Simulation summary

Pt–Hg pair (neutral atoms, isolated), lowest potential curve found, separated-atom asymptote set to zero / scalar-relativistic Hartree-Fock (remark: not checked against measurements) / potential energy of interaction with the atoms 0.45 Å apart: 8162.9 eV / potential energy of interaction with the atoms 0.5 Å apart: 5654.4 eV / potential energy of interaction with the atoms 0.6 Å apart: 2937.9 eV / potential energy of interaction with the atoms 0.7 Å apart: 1646.2 eV / potential energy of interaction with the atoms 0.8 Å apart: 962.7 eV / potential energy of interaction with the atoms 0.9 Å apart: 582.4 eV
non-crystalline In$_2$O$_3$, O atom (bonded to 4 In; 2.67 Å from the defect) at interstitial H (charge -1; as H on metal; nearest metals In at 1.8 Å, In at 1.9 Å, In at 2.8 Å, In at 2.9 Å and In at 3.5 Å) / HSE06 on r2SCAN geometries (remark: such values missed their lab check; a learned potential made the glass; usually not the lowest form at this charge) / oxygen-17 quadrupolar coupling C_Q: 2.61 MHz
dissociative electron capture by gaseous MnOBr to give MnO + Br⁻ / r2SCAN-D4//ωB97X-D3(BJ) (remark: not checked against measurements) / thermodynamic threshold energy at 0 K: -0.38 eV
surface reaction CH$_3$CH(CH$_3$)CH$_2$CH(CH$_3$)CH$_3$_ads → CH$_3$CH(CH$_3$)CH$_2$C(CH$_3$)CH$_3$_ads + H_ads on single-crystal Ru(10$\bar{1}$1) / r2SCAN+rVV10//rev-vdW-DF2 (remark: not checked against measurements) / ΔE$_r$ (each adsorbed species calculated separately): -0.13 eV
surface reaction CH$_3$CHCHCCH_ads → CH$_3$CCHCCH_ads + H_ads on single-crystal Mo(321) / harmonic transition-state theory on rev-vdW-DF2 (remark: this method missed its lab check on barriers) / log10(k$_1$/s⁻¹), forward step, T = 200 °C: 10.2 / log10(k$_1$/s⁻¹), forward step, T = 300 °C: 10.8 / log10(k$_1$/s⁻¹), forward step, T = 400 °C: 11.2 / 300 °C reverse rate constant per site at unit coverages, log10(k/s⁻¹): 3.8 / log10 of the reaction probability per gas-surface collision at 300 °C: 0.0
4H-CSi, vacancy on the Si sublattice ($\mathrm{V_{Si}}$), 4H polytype, charge -2, spin 1, on the quasi-cubic site of Si, about Cs symmetry, nucleus: Si with 4 C at 1.82 to 1.91 Å, 3.68 Å from the atom with the most spin, mean of 4 alike / r2SCAN on HSE06 geometries (remark: not fully relaxed; the isotropic part lacks core polarization) / isotropic ²⁹Si hyperfine parameter A$_{iso}$: 13.2 MHz / b(²⁹Si) (A∥ = a + 2b): 0.32 MHz
tetragonal HfO$_4$Si (space group I4$_1$/amd), vacancy on the Si sublattice ($\mathrm{V_{Si}}$), charge 0, spin 1, about C1 symmetry, nucleus: O with 1 Si at 1.63 Å and 2 Hf at 2.15 to 2.23 Å, 3.28 Å from the atom with the most spin / PBEsol on HSE06 geometries (remark: a lower, rearranged state exists; the state is in doubt) / isotropic hyperfine parameter a for ¹⁷O: -1.55 MHz / axial component of the ¹⁷O hyperfine tensor, (A∥ − A$_{iso}$)/2: -1.78 MHz / spin density integrated over the atom's Voronoi cell: 0.020 electrons
dissociation of adsorbed AlH$_3$I into adsorbed AlH$_3$ and an adsorbed I atom on Al-terminated γ-TiAl(110) / harmonic transition-state theory on rev-vdW-DF2 (remark: this method missed its lab check on barriers; a bond is so stretched that an adsorbate may be little more than its pieces) / log10(k$_1$/s⁻¹), forward step, T = 200 °C: 7.4 / log10(k$_1$/s⁻¹), forward step, T = 300 °C: 8.3 / log10(k$_1$/s⁻¹), forward step, T = 400 °C: 9.0